According to PBEsol, the band of the antisymmetric C-H stretch of CH3 bonded to O (the lower in wavenumber of 2 such; 2 modes per cell) at the reacting site after the step Si-H* + Si(nPr)(OMe)3 → Si-Si(nPr)(OMe)2* + MeOH on Si(100)-(2×1), with one H on each dimer atom (1.2 nm² cell) (remark: not checked against measurements; the product may have lower forms) has an IR intensity per cell from the dynamic dipole normal to the surface of 4.1 km/mol.

At the PBEsol level, the band of the antisymmetric Hf-Cl stretch of Cl bonded to Hf (mixed with the torsion of OH bonded to Si; one mode per cell) at the reacting site after the step O-H* + HfCl4 → O-HfCl3* + HCl on amorphous SiO2 with 4.1 OH/nm² (1.5 nm² cell) (remark: not checked against measurements; one small patch, and a learned potential made the glass; the product may have lower forms; less sure, as it couples to atoms that were held) shows an IR intensity per cell from the dynamic dipole normal to the surface of 0.3 km/mol.

At the PBEsol level, the band of the antisymmetric Si-N stretch of NH bonded to two Si (one mode per cell) at the reacting site after the step N-H* + Si(nPr)Cl3 → N-Si(nPr)Cl2* + HCl on (0001)-oriented β-Si3N4 with 6.0 NH2 and 6.0 NH surface species per nm² (1.5 nm² cell) (remark: not checked against measurements; the product may have lower forms; rough, from few k-points) shows an IR intensity per cell summed over both in-plane directions of 71 km/mol.

According to r2SCAN+rVV10, the band of the antisymmetric Hf-O stretch of O bonded to three Hf (mixed with the skeletal bend at Hf bonded to Br and six O; one mode per cell) at the reacting site after the step O-H* + HfBr4 → O-HfBr3* + HBr on hydroxylated (-111) face of monoclinic-phase HfO2 with singly coordinated OH at 2.3 nm⁻² and bridging OH at 2.3 nm⁻² (1.3 nm² cell) (remark: not checked against measurements; the product may have lower forms) has an IR intensity per cell from the dynamic dipole normal to the surface of 94 km/mol.